compound & space group & method & T_c assuming an effective Coulomb repulsion μ* of 0.10 [K] & T_c assuming an effective Coulomb repulsion μ* of 0.16 [K] \\
\hline
orthorhombic Ca₂IrPdZn intermetallic & Imm2 & r²SCAN & 0.00 & 0.00 \\